## clean p(2×2)-reconstructed Si(100) surface with buckled dimers, etch step CH3F(g) → CH3 (on 1 Si) + F (on 1 Si) (CH3F breaking its C-F bond), 1.18 nm² supercell
r²SCAN+rVV10 results
zero-point correction to the activation barrier from the adsorbed state: -0.05 eV
zero-point correction to the apparent activation barrier, measured from the separated reactants: 0.00 eV
zero-point energy contribution to the adsorption energy prior to reaction: 0.05 eV
zero-point contribution to the reaction energy, referenced to the separated reactants and taken to the product: 0.00 eV

## α-cristobalite SiO₂(101) with 4.9 Q3 silanols (single Si-OH) per nm², reaction O-SiMe3* + SiH2(NEt2)2 → O-SiH2(NEt2)* + SiMe3(NEt2) (inhibitor's displacement; following O-H* + SiMe3(NMe2) → O-SiMe3* + HNMe2; the grafted Si is bonded to one O of the surface), 1.63 nm² supercell
r²SCAN+rVV10 results
zero-point energy correction to the activation energy from the adsorbed state: -0.03 eV
ΔZPE of the transition state relative to the separated reactants: -0.02 eV
ZPE contribution to the adsorption energy of the precursor state before reaction: 0.01 eV
zero-point energy correction to the reaction energy from the separated reactants to the separated products: 0.00 eV

## otherwise clean Si(001)-2×1 with one Ge atom in the nearest top site of the same kind that isn't bonded to the site, reaction SiH2Cl* → SiHCl* + H* (decomposition of an adsorbed fragment; the group's H moves to a surface Si atom that is three or more bonds from its site, and its Si atom bonds to a surface Ge atom that is two bonds from its site) at the two atoms of one dimer (Si-SiH2Cl and Si-Cl), 2.36 nm² supercell
r²SCAN+rVV10 results
remark: a bare dimer is flat rather than buckled in some state; a structure isn't fully relaxed
zero-point correction to the activation barrier: -0.11 eV

## β-Si₃N₄(0001) passivated by 6.0 NH₂ and 6.0 NH per nm², etch step (*N)2SiF2 + H2O(g) → (*N)SiF2(OH) + *NH (H2O breaking the Si-N back bond; once the site has reacted with 1 HF; the site also has a dative bond to *NH2), 1.50 nm² supercell
r²SCAN+rVV10 results
zero-point correction to the activation barrier from the adsorbed state: -0.06 eV
zero-point correction to the apparent activation barrier, measured from the separated reactants: 0.04 eV
zero-point energy contribution to the adsorption energy prior to reaction: 0.1 eV
zero-point contribution to the reaction energy, referenced to the separated reactants and taken to the product: 0.12 eV

## (0001)-oriented 4H-SiC in which every outermost silicon atom carries one hydrogen atom, etch step (*C)3SiH + H2O(g) → (*C)2SiH(OH) + *CH (H2O breaking the Si-C back bond), cell area 0.98 nm²
r²SCAN+rVV10 results
remark: on the hexagonally stacked one of this polytype's two terraces
ZPE correction to the activation energy from the adsorbed state: -0.01 eV
ZPE(TS) − ZPE(separated reactants): 0.00 eV
zero-point contribution to the adsorption energy of the reactant: 0.01 eV
vibrational zero-point correction to the product energy with respect to the infinitely separated reactants: 0.12 eV

## (0001) surface of LaF₃, ligand transfer F* + SiCl4 → Cl* + SiFCl3, which hands Cl to a top La atom (originally bonded to 9 F; already with 1 Cl in place of as many F), 1.33 nm² supercell
r²SCAN+rVV10 results
remark: other bonds change too
zero-point correction to the activation barrier from the adsorbed state: 0.01 eV
zero-point correction to the apparent activation barrier, measured from the separated reactants: 0.03 eV
zero-point energy correction to the reaction energy, from separated reactants to separated products: 0.02 eV

## hydroxylated monoclinic HfO2(001), with 7.6 bridging OH per nm², reaction O-H* + AlMe3 → O-AlMe2* + CH4 (first ligand exchange), cell area 1.06 nm²
r²SCAN+rVV10 results
zero-point energy correction to the activation barrier from the adsorbed state: -0.12 eV
zero-point energy of the transition state relative to that of the isolated reactants: -0.02 eV
zero-point vibrational energy (ZPVE) correction to the adsorption energy prior to reaction: 0.10 eV
zero-point energy correction to the reaction energy (separated reactants to separated products): 0.05 eV

## otherwise H-covered Ge(001)-2×1, reaction B(CH3)3(g) → B(CH3)2* + CH3* (dissociative adsorption) at the two atoms of one dimer (bare Ge and bare Ge), 2.56 nm² cell
r²SCAN+rVV10 results
zero-point energy correction to the activation energy from the adsorbed state: 0.03 eV
ΔZPE of the transition state relative to the separated reactants: 0.05 eV
ZPE contribution to the adsorption energy of the precursor state before reaction: 0.02 eV
ΔE_ZPE of the product state, referenced to the separated reactants: 0.03 eV